[DFT (PBEsol)] YCuGe [P63mc]: density of states within about 0.2 eV of the Fermi level = 0.220 states/eV per atom, shear modulus (Hill average) = 59.51 GPa, Young's modulus (Hill average) = 147.7 GPa, elastic constant C11 = 208.9 GPa, elastic constant C12 = 65.17 GPa, elastic constant C13 = 70.19 GPa
[r2SCAN meta-GGA] Cs3AgO [P63/mmc]: formation energy = -0.68 eV/atom
[HSE06 hybrid DFT] NbAg4 [I4/m], (001) biaxial strain, ε∥ = -3%, ε⊥ = 0: calculated band gap = 0.00 eV
[LAK] MoNb [Fd-3m] (remark: doubtful): density of states within about 0.2 eV of the Fermi level = 0.752 states/eV per atom, mean Fermi velocity = 6.411 10⁵ m/s
[HSE06 hybrid DFT] LaScTa2O8 [C2], keeping the LaLuTa2O8 lattice: calculated band gap = 5.29 eV
[M08-HX] B1 YN, under +3.6% shear between [001] and [110]: calculated band gap = 3.31 eV; vs experimental value: unstrained YN (Fm-3m): band gap 1.5 eV
[PET-MAD-S 1.6 (machine-learned potential)] BaCaBiF [P4/nmm]: lowest optical phonon at the zone centre (negative if imaginary) = 45.84 cm⁻¹
[r2SCAN meta-GGA] TiFe2Al [Fm-3m]: formation energy = -0.28 eV/atom